When Pb_{Al} in manganese aluminum [P4/mmm] (1 in 16) is calculated with hybrid DFT (HSE06) (remark: doubtful: it includes the strain energy of another functional's geometry), the ΔE_sub is 1.6 eV.
When Ge substituting for Ga in AgZnGa [P3m1] (1 in 9) is calculated with r2SCAN+SOC (remark: doubtful), the ΔE_sub is 0.5 eV.
When Pb substituting for In in Ti4InN [P21/m] (1 in 4) is calculated with hybrid DFT (HSE06), the ΔE_sub is 0.5 eV.
We ran hybrid DFT (HSE06) on P substituting for Se (3-fold site) in Bi2Se3O10 [C2/c] (1 in 6) and found that its ΔE_sub is -4.2 eV.
We ran PET-OMat-S (machine-learned potential) on Hg substituting for Au in AuNiSb [F-43m] (1 in 8) and found that its ΔE_sub is 0.4 eV.
When Br substituting for Te (4-fold site) in Rh3Te8 [R-3] (1 in 24) is calculated with DFT-PBEsol, the ΔE_sub is 0.6 eV.
We ran DFT-PBEsol on Cr_{Rh} in WRh3 [P6_3/mmc] (1 in 18) and found that its ΔE_sub is 0.5 eV.
When Pb_{Mg} in Heusler MgNi2In (1 in 8) is calculated with DFT (r2SCAN) (remark: doubtful), the ΔE_sub is 1.3 eV.
When Na substituting for Ta (next to 4 N and 2 O) in TaNO [C2/m] (1 in 16) is calculated with optPBE-vdW (remark: doubtful: it includes the strain energy of another functional's geometry), the ΔE_sub is 6.5 eV.
We ran hybrid DFT (HSE06) on Br_{Se} (site 2 of 6) in Bi3InSe6 [P2_1/m] (1 in 24) (remark: doubtful) and found that its ΔE_sub is -0.2 eV.
When Co_{Rh} in Li3RhH4 [Cmcm] (1 in 8) is calculated with DFT (LDA) (remark: doubtful: it includes the strain energy of another functional's geometry), the ΔE_sub is 1.1 eV.
We ran PET-MAD-S 1.6 (machine-learned potential) on S_{Se} in Y3Sb2Se [P-3m1] (1 in 4) and found that its ΔE_sub is -0.2 eV.
We ran DFT (r2SCAN) on Zn_{Ni} (next to 4 Co, 4 Fe and 4 Ni) in MnFeCo2Ni4 [P4mm] (1 in 16) and found that its ΔE_sub is 0.1 eV.
We ran PET-OMat-S (machine-learned potential) on Bi_{Te} (site 1 of 2) in CdZn5S4Te2 [P3m1] (1 in 8) and found that its ΔE_sub is 1.8 eV.
When Cd substituting for Nb (12-fold site) in Nb5Te4 [I4/m] (1 in 15) is calculated with r2SCAN+SOC, the ΔE_sub is 2.3 eV.
We ran hybrid DFT (HSE06) on In_{Al} (next to 4 N) in Al5N4As [Cm] (1 in 15) and found that its ΔE_sub is 3.0 eV.
When Na_{Al} (site 1 of 3) in MoAl5 [P6_322] (1 in 40) is calculated with hybrid DFT (HSE06), the ΔE_sub is 2.2 eV.
We ran DFT (r2SCAN) on Sb_{Bi} (site 2 of 2) in SrBi2ZrO6 [R3] (1 in 8) (remark: doubtful: the cell isn't fully relaxed) and found that its ΔE_sub is -0.3 eV.
When Mo_{W} (site 1 of 2) in W2VSnS8 [Cm] (1 in 4) is calculated with r2SCAN+rVV10 (remark: doubtful: it includes the strain energy of another functional's geometry), the ΔE_sub is -0.3 eV.
When Sn_{Sb} (site 2 of 5) in ordered In0.5Ga0.5As0.375Sb0.625 [Pmm2] (1 in 10) is calculated with hybrid DFT (HSE06) (remark: doubtful: it includes the strain energy of another functional's geometry), the ΔE_sub is 0.9 eV.
We ran hybrid DFT (HSE06) on Ru substituting for Sn in Cu2ZnSnS4 [I-42m] (1 in 4) (remark: doubtful: it includes the strain energy of another functional's geometry) and found that its ΔE_sub is 1.4 eV.
We ran hybrid DFT (HSE06) on Cu_{Ge} in Sc2CoAl4Ge2 [I4/mmm] (1 in 8) and found that its ΔE_sub is 1.2 eV.
When Pt substituting for Ni in ZrNiCuZn [F-43m] (1 in 8) is calculated with PET-OMat-S (machine-learned potential), the ΔE_sub is -0.9 eV.
When Sn_{Sb} in NaHgPbSb [F-43m] (1 in 8) is calculated with hybrid DFT (HSE06) (remark: doubtful), the ΔE_sub is 0.6 eV.